Calculated properties

| crystal | symmetry | theory | calculated direct band gap [eV] | calculated band gap including spin-orbit coupling [eV] | calculated SOC-corrected minimum direct gap [eV] | observed |
|---|---|---|---|---|---|---|
| orthorhombic HfO2 (hafnium oxide) | P21212 | HSE06 | 5.84 | 5.77 | 5.85 | HfO2 (amorphous): band gap 5.7 eV (electron energy loss spectroscopy); HfO2 (phase not stated): smallest direct gap 5.9 eV |